{"compound": "Ni2TiAl intermetallic", "space_group": "No. 225", "system": "(111) facet, outermost layer half a plane of Ni, subsurface Al", "method": "DFT-r2SCAN", "work function φ [eV]": 4.10}
{"compound": "SrAu3Ge", "space_group": "P4/nmm", "system": "(100) surface, ending in SrAuGe over 2 Au", "method": "DFT-r2SCAN", "work function φ [eV]": 3.28}
{"compound": "ErMn2 intermetallic", "space_group": "No. 194", "system": "(10-10) facet, outermost layer Er2Mn, subsurface Mn", "method": "DFT-r2SCAN", "work function φ [eV]": 3.47}
{"compound": "SrCu2Sn2 intermetallic", "space_group": "No. 12", "system": "(001) facet, outermost layer Sn, subsurface Cu", "method": "DFT-r2SCAN", "work function φ [eV]": 4.51}